r2SCAN+rVV10 gives the reaction Si-N + H2 → Si-H + H-N of one molecule with one Si-N bond in silicon-rich hydrogenated amorphous silicon nitride (SiN:H) with 13% H (modelled as Si52N56H16) (at one 1.75 Å bond picked as typical, with the attacked Si bonded to 4 N, and the leaving N to 3 Si at angles of 125° and 127° to the bond, at the transition state) (remark: the glass is a bond-switching model; other bonds change too; the highest of 2 saddles; a higher saddle may lie on the way) an imaginary vibrational frequency with the remaining glass atoms frozen of 583 cm^-1, a Si–N distance for the scissile bond (attacked to departing atom) of 1.87 Å, an internuclear distance r between the target silicon and the molecule's hydrogen atom that attacks it of 2.99 Å, a distance between the attacking H of the molecule and the transferred H of 1.12 Å and a separation between the departing nitrogen and the hydrogen being transferred of 1.21 Å. transition-state theory on r2SCAN+rVV10 gives one HF molecule in Si4O5N2 with an amorphous structure (at one supercell's bottleneck, ringed by 6 Si, 1 N and 5 O atoms and centred 2.11 Å from the nearest atom of the empty host, with a closest H–O contact of 1.55 Å) (remark: not checked against measurements; a learned potential made the glass; may hold only below about 10^3 Pa; for the intact gas, which may also react with the glass; uncertain by an order of magnitude or more; a real film may be far more permeable) a decimal logarithm of the permeability P (mol m⁻¹ s⁻¹ Pa⁻¹) of that simulation cell in the dilute-gas limit at 25 °C of -23.5. transition-state theory on r2SCAN+rVV10 predicts that the reaction [C4H9O3P]H* + MoOCl4 → [C4H9O3P]MoOCl3* + HCl at a full inhibitor layer of butylphosphonic acid (bound by BuPO3H2 → PC4H10O3* + ½ H2; 5.9 per nm²), less one molecule per cell, on bare Mo(110) (1.54 nm² cell, gas at 10 Pa) (remark: not checked against measurements; each molecule is taken to wait as the bound ion; from a constrained structure, not a true saddle; its electronic state is in doubt; the adsorbed precursor is ionized, so this holds only at about one per cell; the final products' energy is unknown; the reference layer relaxed to a lower form; with estimated vibrations) has a log10 of the net rate per site in s⁻¹ at 250 °C, ignoring competing reactions of -19.9, a log10 of the net rate per site in s⁻¹ at 400 °C, ignoring competing reactions of -12.7 and a log10 of the net rate per site in s⁻¹ at 550 °C, ignoring competing reactions of -8.2. scalar-relativistic Hartree-Fock predicts that an isolated pair of neutral B and Mg atoms (lowest electronic state found, relative to the separate atoms) (remark: not checked against measurements) has an interaction energy ΔE_int at 0.07 Å of 7908.2 eV, an interaction energy ΔE_int at 0.1 Å of 4727.0 eV, an interaction energy ΔE_int at 0.125 Å of 3324.5 eV, an interaction energy ΔE_int at 0.15 Å of 2447.6 eV, an interaction energy ΔE_int at 0.2 Å of 1470.0 eV and an interaction energy ΔE_int at 0.25 Å of 983.1 eV. rev-vdW-DF2//PBE0-D3(BJ) predicts that the gas-phase reaction Sc(MeCp)3 → Sc(cyclo[C(CH2)CHCHCHCH])(MeCp) + MeCpH (MeCpH: 1-methylcyclopentadiene) (remark: the same calculation in ωB97M-V missed its lab check on main-group barriers; the saddle lies below the separated products; a bond opens before this saddle, over an unknown barrier) has a one-step enthalpy of activation, 298 K of 136.3 kJ/mol. r²SCAN gives substitutional O on the N site neighboring substitutional B on the Ga site in GaN (net charge +1 e) an average net Bader charge of 2 gallium atoms at a distance of 3.9 Å from the defect centre of 1.61 e and an average net Bader charge of 2 nitrogen atoms at a distance of 4.2 Å from the defect centre of -1.61 e. DD-PBE0 on HSE06 geometries predicts that Cu on Zr's site in monoclinic ZrO2 (space group P21/c) (charge +2, spin 3/2, about C1 symmetry, nucleus: Zr with 7 O at 2.04 to 2.36 Å, 2.36 Å from the atom with the most spin) (remark: a lower, rearranged state exists; the ground state is unsure) has a spin-up minus spin-down electron count in the atom's Voronoi cell of -0.016 electrons. PBEsol on HSE06 geometries predicts that substitutional Ge on the Al site in AlN (charge 0, spin 1/2, about Cs symmetry, nucleus: N with 3 Al at 1.86 to 1.89 Å and 1 Ge at 2.00 Å, 2.0 Å from the atom with the most spin) (remark: this charge is never the stable one) has an isotropic ¹⁴N hfcc of 69.8 MHz, an axial part b of the ¹⁴N hyperfine interaction (A∥ = a_iso + 2b) of 4.72 MHz, a C_Q(¹⁴N) of 1.54 MHz and a spin-up minus spin-down electron count in the atom's Voronoi cell of 0.118 electrons. RPBE//rev-vdW-DF2 gives the reaction NH* → H* + N* on Co/Si-terminated CoSi2(110) an activation energy from the adsorbed reactant of 1.73 eV. r²SCAN gives interstitial O in amorphous InGaZnO4 of low density (5.24 g/cm³) (at a site where it rests at charge 0 as a peroxide ion, with O bonded to Ga at 1.93 Å, In at 2.28 Å, and O bonded to Zn at 1.96 Å, In at 2.22 Å, Fermi level at the conduction band minimum, against ½O2) (remark: a learned potential made the glass; not checked against measurements, and a related check on crystals missed; one site in one model) a defect formation energy, q = 0 of 0.87 eV and a defect formation energy, q = -2 of -0.52 eV. LAK on r2SCAN geometries predicts that a Zn atom (neighbours O at 1.94, 1.95, 1.98 and 2.01 Å; nearest metal Ga at 3.15 Å; 2.33 Å from the defect) at interstitial H (charge 0; as H on metal; nearest metals Zn at 1.8 Å, Zn at 2.3 Å, Ga at 2.5 Å, Ga at 2.9 Å and Ga at 3.1 Å) in amorphous Ga-Zn oxide (Ga:Zn = 5:1) (remark: a learned potential made the glass; the isotropic part lacks core polarization; this form is never the stable one in HSE06) has a zinc-67 isotropic hyperfine constant of -10.0 MHz, a zinc-67 principal hyperfine parameter A of smallest magnitude of -7.9 MHz, an intermediate-magnitude ⁶⁷Zn A-tensor principal component of -10.7 MHz and a ⁶⁷Zn HFC tensor principal value of greatest magnitude of -11.6 MHz. PBEsol on HSE06 geometries gives substitutional Ti on the Hf site in ordered Hf0.5Zr0.5O2 (space group Pc) (polar orthorhombic phase, Hf and Zr in alternate (001) planes, charge -1, spin 1/2, about C1 symmetry, nucleus: O with 2 Zr at 2.12 to 2.24 Å, 1 Ti at 2.14 Å and 1 Hf at 2.21 Å, 2.14 Å from the atom with the most spin) a ¹⁷O A_iso of 2.68 MHz, an electron–nuclear dipolar coupling constant T for ¹⁷O (A∥ = A_iso + 2T) of -1.96 MHz, a ¹⁷O quadrupole coupling constant of -0.66 MHz and a spin-up minus spin-down electron count in the atom's Voronoi cell of 0.018 electrons. DD-PBE0 predicts that Cl on O's site in amorphous In-Ga-Zn oxide (In:Ga:Zn = 1:3:6) (mean over sites) (remark: a learned potential made the glass; not checked against measurements; some of its traps are shallow in r2SCAN, and may ionise in a larger cell) has an E_CBM - E(+/-) of 0.05 eV. r2SCAN+rVV10 gives the reaction pyridine → C5H4N* + H* (by C-H scission, on the surface's metal atoms) on bare TiN(100) (1.16 nm² cell) (remark: its electronic state is in doubt) a q_Bader of the reacting C atom at the transition state of 0.22 e and a q_Bader of the reacting H atom at the transition state of -0.30 e. GGA-PBEsol predicts that Sc-doped wurtzite GaN with Sc on 33.3% of cation sites (zero stress, one Ga32Sc16N48 special quasirandom structure (SQS)) (remark: not checked against measurements) has a thickness-mode electromechanical coupling coefficient kt² of 9.6 %. r2SCAN+rVV10 predicts that the reaction HF(g) → HF(surface, split or whole) on 4H-SiC(0001), with one H on each top Si atom, after adsorbing 4.1 HF per nm² (0.98 nm^2 surface supercell) (remark: this method missed its lab check on metals; a rebuilt layer, which a real surface needn't reach; on the hexagonally stacked one of this polytype's two terraces) has a mean differential reaction energy over the range from zero to this coverage of -1.07 eV and a mean energy of reaction for raising the coverage from 3.1 per nm² to this value of -1.14 eV.